First-principles data

PBEsol run on PdPtTe2 (010) (P21/m, No. 11), 4.0 Å thick finished: average distance from each atom to its closest neighbor = 2.502 angstrom, film thickness (nucleus to nucleus) = 2.620 angstrom, shortest nearest-neighbor distance = 2.494 angstrom
PBE run on Sn4As3 (10-11) (R-3m, No. 166), 7.2 Å thick finished: average distance from each atom to its closest neighbor = 2.779 angstrom, film thickness (nucleus to nucleus) = 5.982 angstrom, shortest nearest-neighbor distance = 2.722 angstrom